Calculated properties

Si(100)-(2×1), with one Cl on each dimer atom, etch step (*Si)2(*SiCl)Si• + Cl2(g) → (*Si)2(*SiCl)SiCl + Cl(g) (the dangling bond taking Cl from Cl2), 1.18 nm² cell | r²SCAN+rVV10 (remark: not checked against measurements; a state is metallic, and so sensitive to the k-mesh; the by-product is still bonded) | energy required to desorb the volatile reaction product: 1.06 eV
β-Si3N4(0001) (F: 6.0 nm⁻², NH: 6.0 nm⁻²), etch step (*N)2(*NH)SiF + HF(g) + HF(g) → (*N)(*NH)SiF2 + *NH + HF(g) (HF breaking the Si-N back bond (to *N), with a second HF as the proton's relay), in-plane cell area of 1.50 nm² | RPBE//r²SCAN+rVV10 (remark: not checked against measurements; a better way to the gas may need less; the product has a lower form) | energy required to desorb the volatile reaction product: 0.06 eV